Computed values

Mn3Co4Al (space group I4/mmm) was studied in r2SCAN, where its site magnetic moment (max.) equals 3.01 Bohr magnetons, its saturation magnetisation μ_0M_s equals 1.54 T, its absolute DOS spin polarization at E_F equals 89 % and its energy of the lowest non-ferromagnetic order relative to the ferromagnetic state equals 95 meV per magnetic atom.
Within r2SCAN+U+rVV10, Sr2CuO2I2 (space group P4/mnc) is found to have a site magnetic moment (max.) of 0.58 Bohr magnetons, a saturation magnetisation μ_0M_s of 0.00 T and an energy of the lowest non-ferromagnetic order relative to the ferromagnetic state of -158 meV per magnetic atom.
Within r2SCAN, MnIrAl2 (space group I4/mmm) is found to have a site magnetic moment (max.) of 3.34 Bohr magnetons, a saturation magnetisation μ_0M_s of 0.00 T, an absolute DOS spin polarization at E_F of 0.00 % and an energy of the lowest non-ferromagnetic order relative to the ferromagnetic state of -215 meV per magnetic atom.
Y3C2 (space group P-3m1) was studied in r2SCAN+rVV10 (remark: the magnetic order is undecided), where its site magnetic moment (max.) equals 0.07 Bohr magnetons, its saturation magnetisation μ_0M_s equals 0.00 T and its absolute DOS spin polarization at E_F equals 0.00 %.
Within r2SCAN, Fe2Te (space group P6_3/mcm) is found to have a site magnetic moment (max.) of 2.82 Bohr magnetons, a saturation magnetisation μ_0M_s of 0.00 T, an absolute DOS spin polarization at E_F of 0.00 % and an energy of the lowest non-ferromagnetic order relative to the ferromagnetic state of -10 meV per magnetic atom.
Within r2SCAN, TiV3Pt8 (space group Amm2) is found to have a site magnetic moment (max.) of 1.16 Bohr magnetons, a saturation magnetisation μ_0M_s of 0.00 T, an absolute DOS spin polarization at E_F of 0.00 % and an energy of the lowest non-ferromagnetic order relative to the ferromagnetic state of -21 meV per magnetic atom.
V4CoNi3Cu4 (space group P-1) was studied in r2SCAN, where its site magnetic moment (max.) equals 0.93 Bohr magnetons, its saturation magnetisation μ_0M_s equals 0.00 T, its absolute DOS spin polarization at E_F equals 0.00 % and its energy of the lowest non-ferromagnetic order relative to the ferromagnetic state equals -22 meV per magnetic atom.
Within r2SCAN+U, FeAlGe2O7 (space group P-1) is found to have a site magnetic moment (max.) of 3.86 Bohr magnetons, a saturation magnetisation μ_0M_s of 0.00 T and an energy of the lowest non-ferromagnetic order relative to the ferromagnetic state of -20 meV per magnetic atom.